{"formula": "tetragonal spinel Cr2CuO4", "case": "double counting: fixed, bands: pbesol, kelvin: 600", "xc": "PBEsol+DMFT at 600 K with a fixed double counting, paramagnetic", "max. long-lived local moment m_z (DMFT, PM phase) [μ_B]": 2.89, "largest unscreened (instantaneous) local moment along one axis within DMFT [μ_B]": 3.05}
{"formula": "tetragonal O4RuTa", "sg": "I4_1md, no. 109", "case": "double counting: following, kelvin: 600", "xc": "r2SCAN+DMFT at 600 K, paramagnetic", "max. long-lived local moment m_z (DMFT, PM phase) [μ_B]": 0.85}